Simulation summary

GW (G0W0@PBE) gives tetragonal LiOH in No. 129 a theoretical smallest direct gap of 7.479 eV.

SCAN gives pyrite-type HAlO₂ a theoretical smallest direct gap of 6.525 eV.

B3LYP gives cubic ordered Ba₀.₅Ca₀.₅TiO₃ in No. 225 (lattice parameters set to BaSrTi₂O₆ values) a theoretical smallest direct gap of 3.621 eV.

PBE+SOC predicts that LiICl2 in R-3m (at 3 GPa) has a theoretical smallest direct gap of 1.746 eV.

GW (G0W0@PBEsol) gives tetragonal Mg₂ZnO₃ in No. 139 ([001], [110] shear strain component = +4.5%) a theoretical smallest direct gap of 5.164 eV.

HSE06@PBE predicts that BaCaZr2O6 in Pmm2 has a theoretical smallest direct gap of 5.521 eV.

DFT-PBEsol predicts that monoclinic ordered Ge₀.₃₇₅Si₀.₆₂₅ in No. 8 (uniaxial strain ∥ [100]: +1.5%) has a theoretical smallest direct gap of 0.668 eV.

DFT (LDA) predicts that Sc3Al2N5 in C2/m has a theoretical smallest direct gap of 1.442 eV.

SCAN gives monoclinic ordered Mg₀.₂₅Cd₀.₅Zn₀.₂₅O in No. 6 ([100], [010] shear strain component = +1.8%) a theoretical smallest direct gap of 0.876 eV.

DFT-PBE gives trigonal InGaAlP₃ in No. 156 (lattice parameters set to InGaAlAs₃ values) a theoretical smallest direct gap of 0.402 eV.

WC gives orthorhombic ordered Sn₀.₅Ge₀.₂₅Si₀.₂₅O₂ in No. 35 a theoretical smallest direct gap of 1.424 eV.

HSE06@PBE gives an isolated sheet of GeBi₂Te₄ a theoretical smallest direct gap of 1.084 eV.